At the optB88-vdW//r2SCAN+rVV10 level, an inhibitor layer of phenylphosphonic acid (bound by PhPO3H2 + OH* → PC6H6O3* + H2O) on a-SiO₂ with an OH site density of 4.1 sites/nm² (supercell area of 1.45 nm²) (remark: r2SCAN+rVV10 missed its lab check on layers' densities and losses; one patch of a glass that a learned potential made; the slab has a lower form) shows a θ_sat, until sites run out or further molecules gain over 0.8 eV less than the first of 3.4 molecules per nm².